{"compound": "Ti3Ir5", "space_group": "Cmmm, #65", "method": "DFT-r2SCAN", "optical absorption per unit volume of a small spherical particle in water between 400 and 700 nm [μm²/μm³]": 6.8, "optical absorption per unit volume of a small spherical particle in water between 700 and 1350 nm [μm²/μm³]": 3.0}